First-principles data

According to GGA-PBE, MgOsO<sub>3</sub> (space group No. 148) has a density of 8.149 g/cm3, a nearest-neighbor distance averaged over all atoms of 1.998 Å, an a-axis lattice constant of 4.969 Å, a cell length c of 15.01 Å and an average distance from the Os site to its 6 nearest neighbors of 2.050 Å.

At the GGA-PBEsol level, V2AsPO8 (space group I-4) shows a density of 2.645 g/cm3, a nearest-neighbor distance averaged over all atoms of 1.678 Å, an a-axis lattice constant of 7.467 Å, a cell length c of 15.12 Å and an average distance from the V site to its 4 nearest neighbors of 1.874 Å.

According to GGA-PBE, MnTe<sub>2</sub> (manganese ditelluride) (space group No. 205) has a density of 6.909 g/cm3, a nearest-neighbor distance averaged over all atoms of 2.751 Å, an a-axis lattice constant of 6.681 Å and an average distance from the Mn site to its 6 nearest neighbors of 2.751 Å. Measurements on MnTe2 (Pa-3) find a density of 6.15 g/cm³ (from lattice constant) and a = 6.957 Å (cubic).

At the GGA-PBE level, ordered Ga<sub>0.5</sub>Al<sub>0.5</sub>N (space group No. 160) shows a density of 4.622 g/cm3, a nearest-neighbor distance averaged over all atoms of 1.918 Å, an a-axis lattice constant of 3.164 Å, a cell length c of 15.50 Å and an average distance from the N site to its 4 nearest neighbors of 1.938 Å.

At the PBE+D3(BJ) level, ordered GaTe<sub>0.5</sub>Se<sub>0.25</sub>S<sub>0.25</sub> (space group No. 6) (remark: doubtful) shows a density of 5.060 g/cm3.

According to r²SCAN, ZrRu<sub>3</sub>Si<sub>2</sub>Ge<sub>2</sub> (space group No. 6) has a density of 7.795 g/cm3, a nearest-neighbor distance averaged over all atoms of 2.463 Å, an a-axis lattice constant of 5.636 Å, a lattice parameter b of 3.887 Å, a cell length c of 5.796 Å and a cell angle beta (conventional cell) of 91.30 deg.

At the GGA-PBE level, vacancy-ordered double perovskite Rb2PdCl6 (space group Fm-3m) shows a density of 3.085 g/cm3, a nearest-neighbor distance averaged over all atoms of 2.625 Å, an a-axis lattice constant of 10.18 Å and an average distance from the Rb site to its 12 nearest neighbors of 3.605 Å. In the lab, it shows a = 9.87 Å (cubic).

According to GGA-PBE, HfZrNbN<sub>3</sub> (space group No. 164) (ordered P-3m1 structure with 0% unlike-atom pairs) has a density of 9.706 g/cm3, a nearest-neighbor distance averaged over all atoms of 2.245 Å, an a-axis lattice constant of 3.197 Å and a cell length c of 15.64 Å.

At the GGA-PBEsol level, CaZn2Pb2 (space group P4/nmm) shows a density of 7.844 g/cm3, a nearest-neighbor distance averaged over all atoms of 2.864 Å, an a-axis lattice constant of 4.641 Å, a cell length c of 11.51 Å and a mean distance between the Pb site and its first-shell neighbors of 2.781 Å.

At the rev-vdW-DF2 level, NbSi<sub>3</sub>C<sub>2</sub>Ge<sub>2</sub> (space group No. 156) shows a density of 4.925 g/cm3, a nearest-neighbor distance averaged over all atoms of 2.149 Å, an a-axis lattice constant of 3.062 Å, a cell length c of 28.78 Å and a mean distance between the Nb site and its first-shell neighbors of 2.847 Å.

According to GGA-PBEsol, fluorite-type tin dioxide (space group No. 225) has a density of 7.581 g/cm3, a nearest-neighbor distance averaged over all atoms of 2.205 Å, an a-axis lattice constant of 5.092 Å and an average distance from the Sn site to its 8 nearest neighbors of 2.205 Å. Experiment gives SnO2 (P42/mnm) a density of 7 g/cm³ (288 to 298 K).

According to GGA-PBE, double perovskite Ba2MgWO6 (space group Fm-3m) (-3% uniaxial strain along [001]) has a density of 7.114 g/cm3, a nearest-neighbor distance averaged over all atoms of 2.137 Å, a distance from oxygen to the closest atom in its first coordination shell of 1.929 Å, a longest O–neighbour distance in the first coordination sphere of 2.173 Å and an average transverse strain of 0.984 %.

At the GGA-PBEsol level, ordered PbGe<sub>0.5</sub>Sn<sub>0.5</sub> (space group No. 25) shows a density of 7.214 g/cm3, a nearest-neighbor distance averaged over all atoms of 2.774 Å, an a-axis lattice constant of 4.561 Å, a lattice parameter b of 4.581 Å and an average distance from the Pb site to its 4 nearest neighbors of 2.882 Å.

At the GGA-PBE level, CuAl (space group No. 221) shows a density of 5.591 g/cm3, a nearest-neighbor distance averaged over all atoms of 2.594 Å, an a-axis lattice constant of 2.996 Å and an average distance from the Al site to its 8 nearest neighbors of 2.594 Å. As measured, CuAl (η, C2/m) has a density of 5.31 g/cm³.

At the r²SCAN level, ZrTi<sub>2</sub>N<sub>3</sub> (space group No. 15) shows a density of 6.064 g/cm3, a nearest-neighbor distance averaged over all atoms of 2.138 Å, an a-axis lattice constant of 5.354 Å, a lattice parameter b of 9.284 Å, a cell length c of 5.347 Å and a cell angle beta (conventional cell) of 109.3 deg.

According to GGA-PBEsol, Co (space group Fm-3m) (spins alternating (001) planes) has a density of 9.925 g/cm3 and a nearest-neighbor distance averaged over all atoms of 2.407 Å. In experiments on Co (fcc, Fm-3m), the density is 8.8 g/cm³ (298 K).

At the GGA-PBE level, TiPt<sub>2</sub>IrSi<sub>4</sub> (space group No. 6) shows a density of 10.08 g/cm3, a nearest-neighbor distance averaged over all atoms of 2.458 Å, an a-axis lattice constant of 5.512 Å, a lattice parameter b of 3.549 Å, a cell length c of 6.251 Å and a cell angle beta (conventional cell) of 90.11 deg.

According to GGA-PBE, FePtSb (space group No. 189) has a density of 12.06 g/cm3, a nearest-neighbor distance averaged over all atoms of 2.682 Å, an a-axis lattice constant of 7.656 Å, a cell length c of 3.032 Å and a mean distance between the Sb site and its first-shell neighbors of 2.728 Å.

At the r²SCAN level, ordered Ca<sub>0.5</sub>Sr<sub>0.5</sub>TiO<sub>3</sub> (space group No. 123) shows a density of 4.520 g/cm3, a nearest-neighbor distance averaged over all atoms of 2.096 Å, an a-axis lattice constant of 3.886 Å, a cell length c of 7.769 Å and an average distance from the Ti site to its 6 nearest neighbors of 1.943 Å.

According to GGA-PBEsol, CuAu-type In<sub>0.5</sub>Ga<sub>0.5</sub>As has a density of 5.475 g/cm3, a nearest-neighbor distance averaged over all atoms of 2.513 Å, an a-axis lattice constant of 4.149 Å, a cell length c of 5.892 Å and a min. NN distance for Ga of 2.479 Å.

At the GGA-PBEsol level, ordered In<sub>0.4</sub>Ga<sub>0.6</sub>As (space group No. 160) shows a density of 5.423 g/cm3, a nearest-neighbor distance averaged over all atoms of 2.497 Å, an a-axis lattice constant of 4.125 Å, a cell length c of 50.72 Å and an average distance from the As site to its 4 nearest neighbors of 2.531 Å.

At the GGA-PBEsol level, SnGe4Se5 (space group Cm) shows a density of 5.852 g/cm3, a nearest-neighbor distance averaged over all atoms of 2.680 Å, an a-axis lattice constant of 6.887 Å, a lattice parameter b of 19.92 Å, a cell length c of 4.028 Å and a cell angle beta (conventional cell) of 124.3 deg.

At the GGA-PBEsol level, FeGeSi (space group No. 46) (ferromagnetic (110) planes stacked antiferromagnetically) shows a density of 6.788 g/cm3 and a nearest-neighbor distance averaged over all atoms of 2.413 Å.

At the GGA-PBE level, V<sub>4</sub>ZnC<sub>3</sub> (space group No. 194) shows a density of 5.989 g/cm3, a nearest-neighbor distance averaged over all atoms of 2.124 Å, an a-axis lattice constant of 2.929 Å, a cell length c of 22.77 Å and an average distance from the Zn site to its 12 nearest neighbors of 2.842 Å.

According to GGA-PBEsol, MnNiS<sub>2</sub> (space group No. 166) (remark: doubtful) has a density of 5.260 g/cm3, a nearest-neighbor distance averaged over all atoms of 2.392 Å, an a-axis lattice constant of 3.424 Å, a cell length c of 16.59 Å and an average distance from the S site to its 6 nearest neighbors of 2.413 Å.

At the GGA-PBEsol level, Zr<sub>2</sub>GeO<sub>6</sub> (space group No. 71) shows a density of 6.278 g/cm3, a nearest-neighbor distance averaged over all atoms of 2.115 Å, an a-axis lattice constant of 3.521 Å, a lattice parameter b of 4.993 Å, a cell length c of 10.56 Å and an average distance from the Ge site to its 8 nearest neighbors of 2.104 Å.

According to GGA-PBEsol, FeCo (space group P-6m2) has a density of 9.707 g/cm3, a nearest-neighbor distance averaged over all atoms of 2.386 Å, an a-axis lattice constant of 2.422 Å, a cell length c of 3.867 Å and an average distance from the Fe site to its 6 nearest neighbors of 2.386 Å. In the lab, FeCo (phase not stated) shows a density of 8.3 g/cm³ (Permendur, nominal 50% Co).

At the GGA-PBE level, TiAgAl2 (space group Fm-3m) shows a density of 5.289 g/cm3, a nearest-neighbor distance averaged over all atoms of 2.776 Å, an a-axis lattice constant of 6.410 Å and an average distance from the Ag site to its 12 nearest neighbors of 2.919 Å.

At the GGA-PBE level, WAl<sub>5</sub> (space group No. 182) shows a density of 5.705 g/cm3, a nearest-neighbor distance averaged over all atoms of 2.756 Å, an a-axis lattice constant of 4.909 Å, a cell length c of 8.890 Å and an average distance from the W site to its 12 nearest neighbors of 2.794 Å. In the lab, WAl5 (δ, hexagonal, P63) shows a density of 5.71 g/cm³ (X-ray).

At the GGA-PBEsol level, Ca<sub>2</sub>ZrSnO<sub>6</sub> (space group No. 123) shows a density of 4.786 g/cm3, a nearest-neighbor distance averaged over all atoms of 2.191 Å, an a-axis lattice constant of 5.729 Å, a cell length c of 4.081 Å and an average distance from the Ca site to its 12 nearest neighbors of 2.872 Å.

According to GGA-PBEsol, PbZnS<sub>2</sub> (space group No. 156) has a density of 5.505 g/cm3, a nearest-neighbor distance averaged over all atoms of 2.440 Å, an a-axis lattice constant of 3.870 Å, a cell length c of 7.832 Å and an average distance from the Zn site to its 4 nearest neighbors of 2.344 Å.

According to GGA-PBE, Sn<sub>4</sub>Ge<sub>3</sub>Pb<sub>3</sub> (space group No. 44) has a density of 6.281 g/cm3, a nearest-neighbor distance averaged over all atoms of 2.779 Å, an a-axis lattice constant of 4.575 Å, a lattice parameter b of 4.595 Å, a cell length c of 33.06 Å and an average distance from the Pb site to its 4 nearest neighbors of 2.888 Å.